With r²SCAN+rVV10, we obtain for the etch step *W + *OH + HCl(g) → *W-Cl + H2O(g) (HCl turning OH into H2O; once the site has reacted with 1 HCl) on W(110), with half a layer of O in threefold hollows (2×1) (1.13 nm² cell) an interatomic W-Cl distance in the activated complex (bond made by the reaction) of 3.51 Å, an interatomic O-H distance in the activated complex (bond made by the reaction) of 1.71 Å, a r(Cl-H) at the TS, bond broken of 1.34 Å, a length of the shortest of 3 scissile O-W bonds in the transition-state geometry of 2.18 Å, an O–W separation at the saddle point (longest of 3 bonds broken in the reaction) of 3.13 Å and a lower bound on the magnitude of the transition-state imaginary frequency of 30 cm^-1.

Calculations on the gas-phase dissociative electron attachment e⁻ + NbMe4 → NbMe3⁻ + CH3 with PBE0-D3(BJ)//ωB97X-D3(BJ) (remark: not checked against measurements) yield a thermochemical threshold at 0 K of 2.11 eV.

With ωB97M-V//ωB97X-D3(BJ), we obtain for gaseous Si(NCO) (name: (isocyanato)silicon) an energy of the optimised cation relative to the vertically ionised molecule of -0.21 eV and an energy of the optimised anion relative to the vertically formed anion of -0.15 eV.

Calculations on the reaction Hf(NMe2)4 → Hf(NMe2)3* + NMe2* (dissociative adsorption) on adsorbate-free monoclinic HfO₂(1̄11) (1.31 nm² cell) with r²SCAN+rVV10 (remark: not checked against measurements) yield an adsorption energy before reaction (negative if bound) of -3.91 eV and an E_rxn at the most stable site found (product vs. separated reactants) of -4.19 eV.

Calculations on one platinum atom incorporated in MnP-type RhSi at the silicon lattice site 2.6 Å below the (011) surface terminated by silicon (axes b < a < c) with BEEF-vdW on rescaled rev-vdW-DF2 geometries (remark: the same calculation in rev-vdW-DF2 missed its lab check on pure metals) yield a formation energy of substitutional Pt on the Si site (referenced to the elemental solids) of 2.69 eV and a segregation energy ΔE_seg referenced to a like site 4.2 Å beneath the surface (negative values favour this site) of -0.21 eV.

Calculations on wurtzite AlN with Be on 2.08% of the cation sites and O on 2.08% of the anion sites (stress-free, one quasi-random Al47BeN47O cell) with LDA (remark: the same calculation in r2SCAN+rVV10 missed its lab check) yield a kt² of 8.2 %.

Calculations on the gas-phase reaction Ru(EtCp)2 + NH3 → Ru(EtCp)(NH2) + EtCpH with PBE0-D3(BJ) (remark: not checked against measurements) yield a ΔrH(298 K) of 294.6 kJ/mol and a ΔS_rxn at 298 K and 1 bar of 66 J/(mol K).

Calculations on TiO₂ in the rutile structure ((001) film at 0% biaxial strain, space group I212121, the ideal rutile cell's axes a ≤ b, single domain at 0 K and fixed strain) with PBEsol (remark: the same calculation in r2SCAN+rVV10 missed its lab check; functionals disagree over twofold along one direction; its symmetry isn't settled; undoped rutile TiO2 comes out much too soft) yield an average static permittivity ⟨εs⟩ of 489, a static dielectric constant perpendicular to the film of 880, an εs along a of 291, a static relative permittivity along the b axis of 291 and a static dielectric tensor component εcc of 880.

Calculations on the surface reaction CH₃CH₂CH₂CH₃_ads → CH₃CH₂CH₂CH₂_ads + H_ads on single-crystal Ni(111) with RPBE//rev-vdW-DF2 (remark: the reactant is unbound in this method, so this means little) yield an activation energy (Ea) relative to the adsorbed reactant state of 1.04 eV.

With B2GP-PLYP-D3(BJ)//ωB97X-D3(BJ), we obtain for the gas-phase dissociation ZrCl4(NMe3) → ZrCl3(NMe3) + Cl (remark: not checked against measurements) a bond cleavage energy at 0 K of 4.76 eV.

Calculations on an O atom (bonded to 3 In and 1 Zn; 3.08 Å from the defect) at an O vacancy (charge +2; the missing O was bonded to 2 In and 2 Zn; nearest metals Zn at 2.5 Å, Zn at 2.5 Å, In at 2.5 Å, In at 3.0 Å and Zn at 3.1 Å) in amorphous mixed oxide of indium, gallium and zinc in the atomic proportions 2:1:3 with HSE06 on r²SCAN geometries (remark: such values missed their lab check; a learned potential made the glass) yield a ¹⁷O NMR quadrupolar coupling parameter C_Q of 4.10 MHz.

With PBEsol + Landauer transport, we obtain for the Σ11 (110)/(-7 -7 12)[1-10] asymmetric tilt grain boundary in bcc Mo (remark: the same calculation in r2SCAN missed its lab check) a Sharvin-corrected specific resistance of 1.00 fΩ m², an electron reflection coefficient R (mean), (110) side incidence of 54.1 %, an electron reflection coefficient R (mean), (7̄ 7̄ 12) side incidence of 55.8 % and an areal Landauer conductance of 0.5491 ×10¹⁵ S/m².